We ran DFT (PBEsol) on substitutional mercury on the aluminum site (site 6 of 6) in Al₈As₇Sb in Pmm2 (1 in 16) and found that its substitution energy E_sub is 1.41 eV.
We ran DFT (r2SCAN) on substitutional molybdenum on the niobium site (3-fold site) in NbN in P-62m (1 in 18) and found that its substitution energy E_sub is 1.67 eV.
When substitutional chromium on the phosphorus site in chalcopyrite-type CuPN₂ (1 in 8) is calculated with DFT (PBEsol), the substitution energy E_sub is 0.19 eV.
We ran BEEF-vdW on Te substituting for Se (site 2 of 2) in Ba4Se2IBr in P2/m (1 in 8) (remark: doubtful: it includes the strain energy of another functional's geometry) and found that its substitution energy E_sub is 0.72 eV.
We ran DFT (PBEsol) on substitutional boron on the carbon site in Si₅C in P2/m (1 in 4) and found that its substitution energy E_sub is -1.11 eV.
We ran rVV10 on substitutional chlorine on the selenium site in NbSn₄S₈Se₂ in P-3m1 (1 in 6) (remark: doubtful: the cells may differ in a second way, such as a distortion that only some of them made, so their differences needn't come from the stated change) and found that its substitution energy E_sub is -1.07 eV.
When Al substituting for Ge (14-fold site) in MnRu4Ge3 in I4/mmm (1 in 12) is calculated with DFT (r2SCAN) (remark: doubtful: it includes the strain energy of another functional's geometry), the substitution energy E_sub is -1.27 eV.
When substitutional sulfur on the oxygen site (site 8 of 8) in SiO₂ in P1 (1 in 40) is calculated with DFT (r2SCAN) (remark: doubtful: the cell isn't fully relaxed), the substitution energy E_sub is 3.78 eV.
We ran DFT (r2SCAN) on substitutional germanium on the aluminum site (site 3 of 4) in GaAl₄P₂As₃ in Cm (1 in 12) and found that its substitution energy E_sub is 2.28 eV.
When substitutional niobium on the molybdenum site in CaMoO₄ in I4₁/amd (1 in 6) is calculated with DFT (r2SCAN), the substitution energy E_sub is 1.02 eV.
When Bi substituting for Si in Sc6PdSi2 in P31m (1 in 6) is calculated with vdW-DF3-opt2 (remark: doubtful: it includes the strain energy of another functional's geometry), the substitution energy E_sub is 0.05 eV.
We ran optPBE-vdW on substitutional hafnium on the titanium site (14-fold site) in Ti₃Co₄Zn in R-3m (1 in 12) (remark: doubtful: it includes the strain energy of another functional's geometry) and found that its substitution energy E_sub is 0.13 eV.
We ran hybrid DFT (HSE06) on P substituting for Zn in ZnTe in F-43m (1 in 16) (remark: doubtful: it includes the strain energy of another functional's geometry) and found that its substitution energy E_sub is 4.03 eV.
We ran DFT (PBEsol) on a substitutional indium impurity in fcc Co (1 in 27) and found that its substitution energy E_sub is 0.75 eV.
We ran hybrid DFT (HSE06) on Mn substituting for Ti (3-fold site) in WTiC2 in P31m (1 in 9) (remark: doubtful: the cell isn't fully relaxed) and found that its substitution energy E_sub is 3.11 eV.
When substitutional boron on the silicon site in Cu₂HgSiS₂Se₂ in C2 (1 in 4) is calculated with PET-OMat-S (machine-learned potential), the substitution energy E_sub is 0.89 eV.
We ran DFT (PBEsol) on Y substituting for Sr in SrO2 in Cmcm (1 in 12) and found that its substitution energy E_sub is -1.57 eV.
When substitutional bromine on the selenium site (site 3 of 5) in TiSn₄S₅Se₅ in P3m1 (1 in 15) is calculated with r²SCAN+D3(BJ) (remark: doubtful), the substitution energy E_sub is -0.21 eV.
When substitutional hafnium on the tungsten site (site 2 of 3) in NbW₆Mo in Cmmm (1 in 24) is calculated with optB88-vdW (remark: doubtful: it includes the strain energy of another functional's geometry), the substitution energy E_sub is -0.05 eV.
We ran PET-OMat-S (machine-learned potential) on substitutional gallium on the tin site in ZrSnSe₄ in I-4 (1 in 5) (remark: doubtful: it relaxed to a cell whose proportions differ from the given one's by over 8%) and found that its substitution energy E_sub is 0.10 eV.
We ran HSE06+D3(BJ) on substitutional aluminum on the molybdenum site (next to 5 Se and 1 Te) in NbMo₃Se₇Te in P1 (1 in 6) (remark: doubtful: it includes the strain energy of another functional's geometry) and found that its substitution energy E_sub is 2.89 eV.
When substitutional cadmium on the niobium site in lithium niobite (LiNbO₂) (1 in 8) is calculated with AM05 (remark: doubtful: it includes the strain energy of another functional's geometry), the substitution energy E_sub is 6.12 eV.
When Te substituting for Se (site 2 of 3) in Pb7S4Se3 in P1 (1 in 6) is calculated with DFT (r2SCAN), the substitution energy E_sub is 0.73 eV.
When substitutional rhodium on the copper site in stannite Cu₂HgSnSe₄ in I-42m (1 in 8) is calculated with DFT (r2SCAN), the substitution energy E_sub is 1.34 eV.